DFT results

Formula & System & Functional & Remark & Bader charge on the attacked Al atom [e] & Bader charge of the leaving nitrogen [e] \\
\hline
Al$_{3}$O$_{3}$N in non-crystalline form & reaction Al-N + HCl → Al-Cl + H-N of one molecule with one Al-N bond, at one 1.97 Å bond picked for a low transition state and for a low product, with the attacked Al bonded to 2 O and 2 N, and the leaving N to 4 Al at angles of 106°, 113° and 117° to the bond, before the molecule comes & r2SCAN+rVV10 & a learned potential made the glass & 2.45 & -2.40 \\